Simulation summary

| Formula | System | Theory | Remark | Thermochemical threshold energy at 0 K [eV] |
|---|---|---|---|---|
| gas-phase dissociative ionization e⁻ + BMe2(NH3) → BMe2 + NH3⁺ + 2 e⁻ | - | B2GP-PLYP-D3(BJ)//ωB97X-D3(BJ) | not checked against measurements | 10.81 |
| the gas-phase dissociative ionization e⁻ + CoHF2 → CoHF⁺ + F + 2 e⁻ | - | B2GP-PLYP-D3(BJ)//ωB97X-D3(BJ) | not checked against measurements; spin-contaminated | 14.05 |
| the gas-phase dissociative electron attachment e⁻ + GeCl3(O2CH) → GeCl3 + O2CH⁻ | - | PBE0-D3(BJ)//ωB97X-D3(BJ) | not checked against measurements | 0.24 |
| dissociative attachment of a free electron to SiHF₂Cl (gas phase, products SiHF₂⁻ and Cl) | - | CCSD(T)//ωB97X-D3(BJ) | not checked against measurements | 3.31 |
| the gas-phase dissociative ionization e⁻ + SnH2(NH3) → SnH2⁺ (as loosely held pieces) + NH3 + 2 e⁻ | - | B2GP-PLYP-D3(BJ)//ωB97X-D3(BJ) | not checked against measurements | 8.43 |
| the gas-phase dissociative ionization e⁻ + Zr(CH2Ph)Cl3 → ZrCl3⁺ + CH2Ph + 2 e⁻ | - | r2SCAN-D4//ωB97X-D3(BJ) | not checked against measurements | 10.31 |
| gas-phase dissociative ionization e⁻ + SiMe3(dmp) → SiMe3⁺ + dmp + 2 e⁻ | dmp: 3-dimethylaminopropyl | r2SCAN-D4//ωB97X-D3(BJ) | not checked against measurements | 9.76 |
| reaction ZrCl₃(NH₂)(g) + e⁻ → ZrCl₃⁺(g) + NH₂(g) + 2e⁻ | - | ωB97M-V//ωB97X-D3(BJ) | not checked against measurements | 12.12 |
| the gas-phase dissociative ionization e⁻ + Si(SiH3)3 → Si(SiH3)2⁺ + SiH3 + 2 e⁻ | - | ωB97M-V//ωB97X-D3(BJ) | not checked against measurements | 10.39 |
| the gas-phase dissociative ionization e⁻ + Al(AsH3) → Al⁺ + AsH3 + 2 e⁻ | - | B2GP-PLYP-D3(BJ)//ωB97X-D3(BJ) | not checked against measurements | 6.12 |
| dissociative electron capture by gaseous MoCl₂I to give MoClI + Cl⁻ | - | r2SCAN-D4//ωB97X-D3(BJ) | not checked against measurements | 0.44 |
| gas-phase dissociative electron attachment e⁻ + GaMe2(PH3) → GaMe(PH3)⁻ + CH3 | - | B2GP-PLYP-D3(BJ)//ωB97X-D3(BJ) | not checked against measurements; a structure keeps a stray imaginary mode | 1.63 |
| gas-phase dissociative ionization e⁻ + c-C3F6O → C2F3O⁺ (SMILES F[C]1OC1(F)F) (rearranged) + CF3 + 2 e⁻ | parent molecule: hexafluoropropylene oxide | CCSD(T)//ωB97X-D3(BJ) | - | 12.11 |
| electron-impact fragmentation of RuClBr₂ gas into the cation RuBr₂⁺ and the atomic anion Cl⁻ | - | ωB97M-V//ωB97X-D3(BJ) | not checked against measurements; a ground state's spin is unsure | 8.22 |
| reaction RuI₂(CO)(g) + e⁻ → RuI₂⁺(g) + CO(g) + 2e⁻ | - | B2GP-PLYP-D3(BJ)//ωB97X-D3(BJ) | not checked against measurements; a ground state's spin is unsure | 10.35 |
| dissociative electron capture by gaseous NiHCl to give NiCl + H⁻ | - | B2GP-PLYP-D3(BJ)//ωB97X-D3(BJ) | not checked against measurements; spin-contaminated; an electronic state is unsure | 2.38 |
| gas-phase dissociative electron attachment e⁻ + Ni(MeCp)(OH) → Ni(OH) + MeCp⁻ | - | ωB97M-V//ωB97X-D3(BJ) | not checked against measurements | 1.77 |
| reaction LaCl₃(OH₂)(g) + e⁻ → LaCl₃⁺(g) + H₂O(g) + 2e⁻ | - | B2GP-PLYP-D3(BJ)//ωB97X-D3(BJ) | not checked against measurements | 11.15 |
| gas-phase ion-pair formation e⁻ + SiMe3(O2CH) → SiMe3⁺ + O2CH⁻ + e⁻ | - | ωB97M-V//ωB97X-D3(BJ) | not checked against measurements | 8.05 |
| the gas-phase ion-pair formation e⁻ + MoHF → MoH⁺ + F⁻ + e⁻ | - | ωB97M-V//ωB97X-D3(BJ) | not checked against measurements | 9.24 |
| gas-phase ion-pair formation e⁻ + NHSiMe3 → (CH3)2SiNH⁺ + CH3⁻ + e⁻ | parent molecule: trimethylsilylaminyl radical | PBE0-D3(BJ)//ωB97X-D3(BJ) | not checked against measurements | 10.08 |
| the gas-phase dissociative electron attachment e⁻ + MnBr(CO)3 → Mn(CO)3 + Br⁻ | - | ωB97M-V//ωB97X-D3(BJ) | not checked against measurements; the double hybrid and the other functionals disagree | 0.31 |
| gas-phase DEA channel Sn(SiH₃)₄ + e⁻ → Sn(SiH₃)₃⁻ + SiH₃ | - | PBE0-D3(BJ)//ωB97X-D3(BJ) | not checked against measurements | 0.13 |
| gas-phase dissociative electron attachment e⁻ + Ru(allyl)I(CO) → Ru(allyl)(CO)⁻ + I | - | r2SCAN-D4//ωB97X-D3(BJ) | not checked against measurements; a ground state's spin is unsure | 1.97 |
| gas-phase dissociative electron attachment e⁻ + InMe2(SMe) → InMe2⁻ + SMe | - | PBE0-D3(BJ)//ωB97X-D3(BJ) | not checked against measurements | 1.90 |
| gas-phase dissociative electron attachment e⁻ + GeHMe3 → GeMe3⁻ + H | - | B2GP-PLYP-D3(BJ)//ωB97X-D3(BJ) | not checked against measurements | 2.41 |
| gas-phase dissociative ionization e⁻ + OsMe → Os⁺ + CH3 + 2 e⁻ | - | PBE0-D3(BJ)//ωB97X-D3(BJ) | not checked against measurements | 10.80 |
| reaction MoF₅Cl(g) + e⁻ → MoF₅⁺(g) + Cl(g) + 2e⁻ | - | B2GP-PLYP-D3(BJ)//ωB97X-D3(BJ) | not checked against measurements | 12.13 |
| the gas-phase dissociative ionization e⁻ + CF3CO → CF3C + O⁺ + 2 e⁻ | parent molecule: trifluoroacetyl radical | r2SCAN-D4//ωB97X-D3(BJ) | not checked against measurements | 21.89 |
| SbH₂⁻ formation by dissociative electron capture in gaseous SbH₂(vinyl) with loss of a C₂H₃ radical | - | CCSD(T)//ωB97X-D3(BJ) | not checked against measurements | 1.38 |
| gas-phase dissociative electron attachment e⁻ + Se(OMe) → Se⁻ + OCH3 | - | PBE0-D3(BJ)//ωB97X-D3(BJ) | not checked against measurements | 0.32 |
| the gas-phase dissociative ionization e⁻ + Ru(CO)3(PF3) → Ru(CO)2(PF3)⁺ + CO + 2 e⁻ | - | ωB97M-V//ωB97X-D3(BJ) | not checked against measurements; far from the other functionals | 8.80 |